Computed values

| formula | case | theory | remark | initial-state O 1s binding-energy shift (relative to its element's mean in the defect-free film) [eV] | initial-state O 1s binding-energy shift (relative to the same atom without the defect) [eV] |
|---|---|---|---|---|---|
| a-InGaZnO4 | O atom (bonded to 2 In, 1 Ga and 1 Zn; 2.61 Å from the defect) at interstitial H (charge -1; as H on metal; nearest metals Zn at 1.6 Å, Ga at 1.7 Å, Zn at 3.0 Å, Zn at 3.2 Å and Ga at 3.3 Å) | r2SCAN | not checked against measurements; a learned potential made the glass; usually not the lowest form at this charge; without the cell's charged background, about 0.2 eV higher per unit of positive charge; with the core hole its sign may differ | -0.15 | -0.20 |